aluminium nitride (AlN), Au on the Al site, net magnetization 1 μB (q = -1), 0 μB (q = -2) / hybrid DFT (HSE06) (remark: such values missed their lab check) / emission FWHM at 0 K for electron capture in charge state -1: 0.43 eV
Mg segregated to the Σ11 (113)[1-10] symmetric tilt GB in face-centred cubic Al, on Al sites, solute coverage 1.08 atoms/nm² / r2SCAN + Landauer transport (remark: this method missed its lab check on pure metals' clean boundaries; may not be converged) / solute-induced increase in specific grain boundary resistance: 0.016 fΩ m² / specific resistance: 0.363 fΩ m² / mean electron reflectivity: 34.2 % / areal Landauer conductance: 0.9436 ×10¹⁵ S/m²
bare Si(100) p(2×2) surface with tilted dimers, N atom (bonded to H, C and Si) of intact adsorbed SiH2(NHtBu)2, adsorbate coverage of 0.42 per nm² / r2SCAN+rVV10 (remark: at best metastable, as a reacted form is lower) / d_N-H: 1.02 Å / d_N-C: 1.48 Å / d_N-Si: 1.69 Å / Δz above the uppermost heavy atom of the adsorbate-free surface: 1.9 Å
initially clean ZrN(100) after adsorption of 1.2 H atoms per nm², A = 0.84 nm² per surface cell / r2SCAN+rVV10 / q_H from Bader charge analysis, averaged over added H with 1 Zr in the first coordination shell: -0.64 e / average H-Zr distance for added H with 1 bonded Zr neighbors: 1.939 Å
gallium mononitride (GaN), P-Ca pair (P_N–Ca_Ga), total spin moment of 1 μB in the +2 charge state and 0 μB in the +1 charge state, with a metastable structure in the +1 charge state / HISS + one-dimensional multiphonon theory with HSE06 coupling (remark: it has rearranged away from the named sites; one charge is never the lowest (negative U); from an extrapolated curve; such values missed their lab check badly, and real capture can be far faster) / hole-capture cross section of the +1 charge state at 300 K, direct multiphonon process: 6.3e-17 cm²
Rh(CH2CHCH2)3 on N/Rh(111) at an N precoverage of 3.8 atoms/nm², lateral cell area: 1.57 nm² / optB88-vdW//rev-vdW-DF2 (remark: the same calculation in rev-vdW-DF2 missed its lab check on clean surfaces; it may split as it lands; it binds differently on the clean surface) / change in adsorbate binding energy from the clean surface (positive = weakened, negative = strengthened): 0.26 eV
hafnium metal (Hf) (P6_3/mmc, #194), Rh diffusing interstitially / RPBE on r2SCAN geometries (remark: the same calculation in r2SCAN missed its lab check) / height of the highest saddle point above the substitutional configuration of the diffusing atom: 1.80 eV
4H-carborundum, Cl-Be pair (Cl_C–Be_Si), lowest-energy configuration for each charge state / hybrid DFT (HSE06) (remark: its two charges lie on unlike sites or axes; not checked against measurements) / (1+/0) defect level above the top of the valence band: 2.54 eV / pressure coefficient of the (+1/0) charge transition level with respect to the valence band edge: 8 meV/GPa / linear pressure coefficient of E_CBM − ε(+1/0): -6 meV/GPa